Calculated properties

h-boron nitride (P6_3/mmc), complex formed by a nitrogen-on-boron antisite and a boron-on-nitrogen antisite, at the measured lattice, charge +1, spin 1/2, about Cs symmetry, nucleus: B with 3 N at 1.39 to 1.55 Å, 2.45 Å from the atom with the most spin / PBEsol on HSE06 geometries / ¹¹B Fermi contact term A_iso -6.58 MHz / dipolar hyperfine coupling T of ¹¹B (A∥ = a_iso + 2T) -1.10 MHz / CQ(¹¹B) 3.07 MHz / Voronoi atomic spin population ρ 0.012 electrons